As2GaIn, gallium recoil atom, CuAu ordered zinc-blende supercell of 144 atoms at 0 K, atom with 4 As bonds kicked with 8.29 eV along [-0.75 1 0.93], 65° off the nearest bond direction, passing within 2.0 Å of the In atom 3.6 Å ahead, single trajectory
functional: PBEsol on r2SCAN geometries
remark: not checked against measurements
total formation energy of the relaxed residual defects: 3.92 eV

amorphous Ga-Zn oxide (Ga:Zn = 1:5), O atom (bonded to 1 Ga and 2 Zn; 3.53 Å from the defect) at an O vacancy holding one H (charge -1; as H on metal; the missing O was bonded to 2 Ga and 1 Zn; nearest metals Ga at 1.4 Å, Ga at 1.6 Å, Zn at 1.7 Å, Zn at 3.2 Å and Zn at 3.3 Å)
functional: HSE06 on r2SCAN geometries
remark: such values missed their lab check; a learned potential made the glass; it may ionize in a larger cell; metals trap two of the electrons, and in HSE06 such forms are almost never as stable as charge +1
¹⁷O quadrupolar coupling constant C_Q: 5.44 MHz